Task: estimate the r2SCAN+rVV10 result for the reaction Ti-O + NH3 → Ti-NH2 + H-O of one molecule with one Ti-O bond in a-SrTiO3 (at one 1.77 Å bond between the attacked Ti (bonded to 5 O) and the leaving O (bonded to 1 Ti and 3 Sr, at 91°, 100° and 147° to the bond), selected for its low transition state) (remark: barely checked against measurements; a learned potential made the glass; other bonds change too; probably about 0.2 eV too low, to judge by coupled cluster on molecules; the search is unsure in glasses with a metal; the attacked bond doesn't fully break).
Answer: E(TS) − E(free molecule) − E(empty glass) 0.48 eV

Q: What does r2SCAN on HSE06 geometries give for the F_O-Y_Zr complex in baddeleyite (ZrO2) (charge -1, spin 1/2, on the O site with 3 Zr at a mean 2.09 Å, about C1 symmetry, nucleus: Zr with 7 O at 2.05 to 2.29 Å, 5.71 Å from the atom with the most spin) (remark: hardly checked against measurements for such a metal; much of the isotropic part may be the PAW potential's error; the isotropic part is numerically unsure by about 3 MHz; the orbital term is left out, and may be large; the isotropic part lacks core polarization; in a test radical the isotropic part was over 25% off the all-electron value)?
A: The a_iso(⁹¹Zr) is -5.38 MHz.

Task: estimate the r2SCAN result for an O atom (bonded to 2 Ga and 1 Zn; 3.00 Å from the defect) at interstitial H (charge -1; as H on metal; nearest metals Zn at 1.7 Å, Ga at 2.0 Å, In at 2.2 Å, In at 2.3 Å and Zn at 2.9 Å) in a-In–Ga–Zn–O with cation ratio In:Ga:Zn = 2:3:1 (remark: such values missed their lab check; a learned potential made the glass; usually not the lowest form at this charge).
Answer: oxygen-17 quadrupolar coupling C_Q 4.87 MHz and electric-field-gradient (EFG) asymmetry η 0.63

Q: What does LAK on r2SCAN geometries give for AlN (P63mc) with Te on 2.78% of the N sites (1.3×10²¹ cm⁻³) (periodic array of neutral dopants, at the undoped r2SCAN lattice, site symmetry m, no spin-orbit coupling) (remark: not checked against measurements)?
A: The host-core-aligned shift of the conduction band minimum (CBM) with doping is -0.093 eV, the Bloch character retained by the conduction band edge is 65 %, the atom-projected weight of Te at the conduction band edge EC is 0.8 % and the Ec(minority spin) − Ec(majority spin) is -0.104 eV.

Q: What does PBEsol ΔSCF on r2SCAN+rVV10 geometries give for a surface Co atom (bonded to 9 Co, and to O and Cl of the adsorbate; 0.2 Å above the adsorbate-free surface's top heavy atom) beside intact adsorbed MoOCl4 on uncovered (0001) face of cobalt (adsorbate coverage of 1.19 per nm²) (remark: its lab check passed, but had no case like this; at best metastable, as a reacted form is lower; about the mean of a spin-split line)?
A: The ΔBE(Co 2p3/2) vs. the substrate peak is -0.18 eV.

Q: What does PBEsol give for the band of the bend of CH bonded to two C and Hf (mixed with the C-C stretch of CH bonded to two C and Hf; the 2nd highest in wavenumber of 5 such; 3 modes per cell) at the reacting site after the step N-H* + Hf(MeCp)2Me(OMe) → N-Hf(MeCp)2(OMe)* + CH4 on β-Si3N4(0001) with 6.0 NH2 and 6.0 NH per nm² (1.5 nm² cell) (remark: such values missed their lab check in r2SCAN+rVV10; the product may have lower forms)?
A: The harmonic band position averaged over modes with intensities as weights is 1217 1/cm.

Q: What does HSE06 ΔSCF on r2SCAN+rVV10 geometries give for a Cl atom (no bond to the surface; accepting 3 H bonds from N) of reacted HCl (split into Cl (with no bond to the surface) and H (on N)) on α-cristobalite SiO2(101) with 4.9 NH2 per nm² (coverage 0.61 per nm²) (remark: its lab check passed, but had no case like this; one of several forms of this termination; the surface is metastable, as it has a lower form; other products may be lower)?
A: The EB(Cl 2p3/2) (adsorbate-free surface E_vac = 0, calibrated to one experimental line) is 201.28 eV.

Q: What does ωB97M-V/SMD//B3LYP-D4 give for the third intermediate in the aqueous cleavage of the Si-O bond of SiF3-OSiH3 (a cluster model of SiO2) by HF2⁻ (2 further explicit waters, etchant at 1 mol/L, associative path; at this point: adduct)?
A: The Wiberg index of the scissile Si–O bond to the leaving group is 0.38, the central Si atomic charge (IAO) is 2.01 e and the IAO partial charge of the leaving oxygen atom is -0.84 e.

Task: estimate the r2SCAN result for an O atom (of a hydroxyl; neighbours Zn at 1.98 Å (which has 4 O), Zn at 2.22 Å (5 O), In at 2.28 Å (6 O); H at 0.990 Å; 0.99 Å from the defect) at interstitial H (charge -1; as a hydroxyl; nearest metals Zn at 2.1 Å, Zn at 2.4 Å, In at 2.7 Å, In at 2.8 Å and In at 2.9 Å) in a-InZnO (In:Zn = 2:1) (remark: such values missed their lab check; a learned potential made the glass; it may ionize in a larger cell; metals trap two of the electrons, and in HSE06 such forms are almost never as stable as charge +1).
Answer: oxygen-17 quadrupolar coupling C_Q -5.04 MHz and electric-field-gradient (EFG) asymmetry η 0.43

Q: What does r2SCAN with half a core hole give for an O atom (neighbours Ga at 1.87 Å (which has 4 O), Zn at 1.96 Å (4 O), Zn at 2.02 Å (3 O), Zn at 2.26 Å (4 O); 2.62 Å from the defect) at an O vacancy (charge 0; the missing O was bonded to 1 Ga and 2 Zn; nearest metals Ga at 1.5 Å, Zn at 1.5 Å, Zn at 1.8 Å, Ga at 3.1 Å and Zn at 3.2 Å) in a-GaZnO (Ga:Zn = 1:5) (remark: such values missed their lab check; a learned potential made the glass)?
A: The O K-edge XAS onset shift vs. the same atom in the defect-free structure is -0.20 eV and the shift of the intensity-weighted mean energy of the O K-edge absorption vs. the same atom with the defect absent is -0.18 eV.

Task: estimate the rev-vdW-DF2 result for the band of the Mo-O stretch of O bonded to Mo (one mode per cell) at the reacting site after the step MoO2Cl2 → MoO2Cl* + Cl* on bare Ge(100), with buckled dimers (p(2×2)) (1.3 nm² cell) (remark: not checked against measurements; the product may have lower forms).
Answer: integrated IR absorption intensity per cell, polarised along the surface normal 0.6 km/mol

Q: What does HSE06 give for a vacancy of O in α-quartz GeO2 (P3121) (net spin 1 μB at charge +1 and 0 μB at charge 0, in a metastable form at charge +1) (remark: one charge is never the lowest (negative U); such energies were too low in their lab check)?
A: The vertical transition energy for radiative electron capture, initial charge state +1 is 2.53 eV, the vertical defect-to-conduction-band transition energy, initial charge 0 is 5.53 eV, the vertical emission energy for radiative hole capture at charge state 0 is 0.05 eV and the vertical optical ionization energy, hole to the valence band, initial charge state +1 is 3.05 eV.

Task: estimate the ωB97M-V/SMD//B3LYP-D4 with 12 explicit outer waters result for aqueous-phase [Pt(C3H2O4)(OH)(H2O)]− (square planar, singlet, ligand bound by 2 carboxyl O; ligand, in any protonation state: malonate).
Answer: total IAO charge on the outer water molecules -0.26 e

Task: estimate the HSE06 result for the Y_Al-H_i complex in alpha-Al2O3 (R-3c) (0 charge state, S = 1/2, symmetry close to C1) (remark: this charge is never the stable one).
Answer: combined contribution of all aluminum atoms to the net spin magnetisation 0.02 electrons, combined contribution of all hydrogen atoms to the net spin magnetisation 0.66 electrons, combined contribution of all oxygen atoms to the net spin magnetisation 0.32 electrons and combined contribution of all yttrium atoms to the net spin magnetisation 0.00 electrons

Task: estimate the HSE06 result for the Al_B-Al_B complex in h-BN (charge +1, S = 1/2, close to C2 site symmetry, experimental lattice parameters).
Answer: combined contribution of all aluminum atoms to the net spin magnetisation 0.00 electrons, combined contribution of all boron atoms to the net spin magnetisation 0.01 electrons and combined contribution of all nitrogen atoms to the net spin magnetisation 0.98 electrons

Q: What does r2SCAN+rVV10//rev-vdW-DF2 give for cyclo[CH2CHCHCH2CHCHCHCH] adsorbed on Al/Cu-terminated θ-CuAl2(101) (remark: the same calculation in rev-vdW-DF2 missed its lab check on binding energies; the surface itself rearranges)?
A: The ΔG_ads (harmonic approximation, 200 °C, 10 Pa) is 0.14 eV, the ΔG_ads (harmonic approximation, 300 °C, 10 Pa) is 0.43 eV and the ΔG_ads (harmonic approximation, 400 °C, 10 Pa) is 0.73 eV.